Calculated properties

Calculations on CeCoGeH in No. 129 (-0.8% isotropic strain within the (110) plane) with GGA-PBEsol (remark: doubtful: the average over energy may be far from the value at the Fermi level itself, and can even change the other way) yield a D(E) averaged from about 0.2 eV below to about 0.2 eV above E<sub>F</sub> of 1.246 states/eV per atom.
Measurements on VPt3 (phase not stated) find an ordered moment of 1 μB (for V, 1.7 K, atomically ordered). With WC, we obtain for TiAl3-type VPt<sub>3</sub> a D(E) averaged from about 0.2 eV below to about 0.2 eV above E<sub>F</sub> of 0.938 states/eV per atom, a mean Fermi speed of 3.095 10⁵ m/s, an electron spin polarization in an energy window around E<sub>F</sub> of 29.82 % and a highest spin moment of any atom of 0.603 μB.
Calculations on La<sub>2</sub>PtNi<sub>3</sub> in No. 166 (cell parameters taken from Ca<sub>2</sub>PtNi<sub>3</sub>) with WC yield a D(E) averaged from about 0.2 eV below to about 0.2 eV above E<sub>F</sub> of 0.569 states/eV per atom.
Calculations on Ti4W5 in I4/mmm with r²SCAN yield a D(E) averaged from about 0.2 eV below to about 0.2 eV above E<sub>F</sub> of 1.180 states/eV per atom, an arithmetic mean of the Voigt and Reuss shear moduli of 60.93 GPa, a polycrystalline Young's modulus (Hill) of 166.1 GPa, an elastic stiffness coefficient c<sub>11</sub> of 290.4 GPa, an elastic stiffness coefficient c<sub>12</sub> of 158.2 GPa and an elastic stiffness coefficient c<sub>13</sub> of 148.1 GPa.
Calculations on WTa<sub>2</sub>Se<sub>6</sub> in No. 187 with r²SCAN yield a D(E) averaged from about 0.2 eV below to about 0.2 eV above E<sub>F</sub> of 0.537 states/eV per atom.
Calculations on NbInF<sub>3</sub> in No. 221 with vdW-DF-cx yield a D(E) averaged from about 0.2 eV below to about 0.2 eV above E<sub>F</sub> of 1.296 states/eV per atom.
Calculations on Ta<sub>2</sub>Se<sub>3</sub> in No. 11 (+3% isotropic strain within the (001) plane) with HSE yield a D(E) averaged from about 0.2 eV below to about 0.2 eV above E<sub>F</sub> of 0.260 states/eV per atom, a strain energy of 11.54 meV per atom and an average in-plane normal stress (+ tensile, − compressive) of 3.192 GPa.
Calculations on CdAsI in P21/m (+3% biaxial strain in the (001) plane, other dimensions held) with LDA yield a D(E) averaged from about 0.2 eV below to about 0.2 eV above E<sub>F</sub> of 0.197 states/eV per atom, a strain energy of 13.53 meV per atom and an average in-plane normal stress (+ tensile, − compressive) of 2.146 GPa.
With OFR2, we obtain for Cu2Ni3Sn2 in C2/m (+1.5% biaxial strain in the (001) plane) a D(E) averaged from about 0.2 eV below to about 0.2 eV above E<sub>F</sub> of 0.611 states/eV per atom.
With GGA-PBEsol, we obtain for CoPd<sub>2</sub> in No. 12 (ferromagnetic order) a D(E) averaged from about 0.2 eV below to about 0.2 eV above E<sub>F</sub> of 0.953 states/eV per atom, an electron spin polarization in an energy window around E<sub>F</sub> of -71.04 %, an arithmetic mean of the Voigt and Reuss shear moduli of 70.93 GPa, a polycrystalline Young's modulus (Hill) of 190.8 GPa, a highest spin moment of any atom of 2.030 μB and an isotropic Poisson ratio (VRH) of 0.345.
Calculations on Sr<sub>4</sub>Zn in No. 139 (+1.2% isotropic strain within the (100) plane) with r²SCAN yield a D(E) averaged from about 0.2 eV below to about 0.2 eV above E<sub>F</sub> of 1.004 states/eV per atom, a strain energy of 1.833 meV per atom and an average in-plane normal stress (+ tensile, − compressive) of 0.497 GPa.
With vdW-DF-cx, we obtain for BaNi<sub>2</sub>Ga<sub>5</sub> in No. 71 a D(E) averaged from about 0.2 eV below to about 0.2 eV above E<sub>F</sub> of 0.332 states/eV per atom.